At the r2SCAN+U level, NiTiF6 (space group No. 148) shows a highest phonon frequency ω_max of 726 1/cm, a highest zone-centre LO frequency of 726 1/cm, a first moment of the normalized phonon density of states of 306 1/cm, a Debye temperature from the mean phonon frequency of 588 K, a largest gap in the phonon spectrum of 94 1/cm and a zero-point energy correction of 57.0 meV atom⁻¹.
According to HSE06 + spin-orbit coupling, electrons in the conduction band of monoclinic AgSCN has a highest power factor normalised by the relaxation time at 300 K of 5.6 ×10¹⁰ W/(m K² s), a highest power factor normalised by the relaxation time at 600 K of 17 ×10¹⁰ W/(m K² s) and a highest power factor normalised by the relaxation time at 900 K of 32 ×10¹⁰ W/(m K² s).
According to r2SCAN+rVV10, LaY2ScSe6 (space group R3) (at 300 K) has a cutoff frequency for 50% of the phonon heat transport in 100 nm grains of 37 1/cm and a cutoff frequency for 90% of the phonon heat transport in 100 nm grains of 137 1/cm.
At the r2SCAN+U level, SrLaCoFeO6 (space group No. 8) shows an average on-site force constant of Sr of 122 N/m, an average on-site force constant of La of 142 N/m, an average on-site force constant of Co of 416 N/m, an average on-site force constant of Fe of 259 N/m and an average on-site force constant of O of 146 N/m.
At the r2SCAN+rVV10 level, Cs5GeAs3 (space group Pnma) shows an As rms displacement from equilibrium along a, ⟨u_a²⟩^(1/2), at 298 K of 0.142 Å, a square root of the b-axis mean-square displacement of As at 298 K of 0.162 Å and a u_rms,∥c(As, 298 K) of 0.154 Å.
According to r2SCAN and r2SCAN+rVV10, NaHgCl3 (space group No. 62) (remark: has imaginary modes) has an electronic part of the relative permittivity (εel) of 3.07, a refractive index n of 1.75, a Δn of 0.081, a normal-incidence reflectance below the band gap of 0.075, a high-frequency polarizability α∞ of 12.6 Å³ per formula unit and a highest infrared-active longitudinal optical mode frequency of 346 1/cm.
According to r²SCAN, Li3Y3HfS8 (space group R-3m) has an rms atomic displacement of lithium per Cartesian direction at 298 K of 0.187 Å, an rms atomic displacement of yttrium per Cartesian direction at 298 K of 0.093 Å, an rms atomic displacement of hafnium per Cartesian direction at 298 K of 0.090 Å and an rms atomic displacement of sulfur per Cartesian direction at 298 K of 0.092 Å.
According to r²SCAN, NaIO3 (space group Pnma) (at 300 K) has a 3rd-order/2nd-order force ratio in percent for thermal displacements with classical statistics of 18, a percentage share of four-phonon interactions in the scattering of heat-conducting phonons of 16 and a percentage contribution of tunneling to thermal conductivity of 19.
According to r²SCAN, LaOS (space group No. 64) (at 600 K) has a 3rd-order/2nd-order force ratio in percent for thermal displacements with classical statistics of 23, a percentage share of four-phonon interactions in the scattering of heat-conducting phonons of 10 and a percentage contribution of tunneling to thermal conductivity of 11.
According to r²SCAN, YBO3 (space group R-3c) has an rms atomic displacement of yttrium per Cartesian direction at 0 K of 0.037 Å, an rms atomic displacement of boron per Cartesian direction at 0 K of 0.053 Å and an rms atomic displacement of oxygen per Cartesian direction at 0 K of 0.059 Å.
At the HSE06 + spin-orbit coupling level, PdAg2S (space group Cmcm) shows a Seebeck coefficient along a at zero doping and T = 300 K of -9 μV K⁻¹, a Seebeck coefficient along a at zero doping and T = 600 K of -16 μV K⁻¹, a Seebeck coefficient along a at zero doping and T = 900 K of -23 μV K⁻¹, a Seebeck tensor component Sbb at 300 K without doping of 2 μV K⁻¹, a Seebeck tensor component Sbb at 600 K without doping of 0 μV K⁻¹ and a Seebeck tensor component Sbb at 900 K without doping of -4 μV K⁻¹.
According to HSE06 + spin-orbit coupling, free holes in BaCaAs2 (space group No. 189) has a Seebeck coefficient (1e+18 cm⁻³ doping, 300 K) of 431 μV K⁻¹, a Seebeck coefficient (1e+19 cm⁻³ doping, 300 K) of 238 μV K⁻¹, a Seebeck coefficient (1e+20 cm⁻³ doping, 300 K) of 89 μV K⁻¹ and a Seebeck coefficient (1e+21 cm⁻³ doping, 300 K) of 38 μV K⁻¹.